{"formula": "gaseous GeCl2(OEt)", "case": "name: dichloro(ethoxo)germanium", "xc": "ωB97X-D3(BJ)", "Hirshfeld ρ_spin(OEt)": 0.15}